At the r²SCAN level, orthorhombic Ir2 Mg1 Os1 in Imm2 shows a mass density of 17.26 g/cm3, a signed distance to the hull of all other phases (positive above) of 158 meV per atom, a cohesion energy of 6.11 eV per atom and an electronic density of states at the Fermi level N(EF) of 0.63 per eV per atom.